Computed values

Compound, System, Method, Remark, Core-level Sn 3d binding-energy shift (relative to the perfect crystal) [eV]
rutile SnO2, "Pd dopant on a Sn site, charge 0, atom: Sn with 6 O at 2.05 to 2.07 Å, 3.2 Å from the defect", PBEsol ΔSCF on r2SCAN geometries, "such values missed their lab check, which had only other elements", -0.10